Simulation summary

crystal; case; method; remark; result
hydrogen-passivated silicon (110) surface; "reaction SnCl4(g) + H* → SnCl3* + HCl(g) (exchange with a surface group; the two bonds swap partners) at a surface Si atom, 1.25 nm² supercell"; HSE06-D3(BJ)//r2SCAN+rVV10 with a ωB97M-V cluster correction; not checked against measurements; "adsorption energy before reaction (negative if bound) -0.44 eV; reaction energy (from the separated reactants to the separated products) -0.18 eV; reaction energy (from the separated reactants to the adsorbed products, before desorption) -0.43 eV; desorption energy of the gaseous product 0.25 eV"
OH-terminated a-SiO2, 4.1 OH/nm²; "etch step (*O)2SiF2 + HF(g) → (*O)SiF3 + *OH (HF breaking the Si-O back bond, with a neighbouring group of the surface as the proton's relay; once the site has reacted with 1 HF), site with one Si atom initially bonded to two F (1.57, 1.58 Å) and two O (1.59, 1.61 Å), 1.45 nm² surface cell"; ωB97M-V//r2SCAN+rVV10 with a CCSD(T) cluster correction; "not checked against measurements; one patch of a glass that a learned potential made; one site of one small amorphous model; the surface is metastable, as it has a lower form"; "adsorption energy before reaction (negative if bound) -0.59 eV; reaction energy (from the separated reactants to the product) -0.38 eV"